hexagonal ZnNi6Mn [P-6m2] by r²SCAN -> enthalpy of formation -0.12 eV per atom
hexagonal ZnBaSi [P63/mmc] by r²SCAN -> reflectance at a wavelength of 450 nm 33 %, reflectance at a wavelength of 550 nm 32 %, reflectance at a wavelength of 633 nm 40 %, reflectance at a wavelength of 650 nm 41 %
trigonal ordered W0.25Mo0.75Fe2 [P3m1] by r²SCAN -> Drude plasma energy ħΩ_p 2.91 eV, Fermi-surface rms average of vF 2.48 ×10⁵ m/s, ρ·λ 15.4 ×10⁻¹⁶ Ω m², smallest principal plasma frequency 2.84 eV, largest principal plasma frequency 2.94 eV, resistivity × MFP along the best axis 15.2 ×10⁻¹⁶ Ω m²
hexagonal BeNaAs [P63/mmc] by GW (G₀W₀@r²SCAN) -> calculated smallest direct gap 2.67 eV, quasiparticle renormalization factor Z at the VBM 0.77, Z_CBM 0.78, bandgap calculated with spin–orbit coupling (SOC) 2.36 eV, calculated smallest direct gap including spin–orbit coupling (SOC) 2.59 eV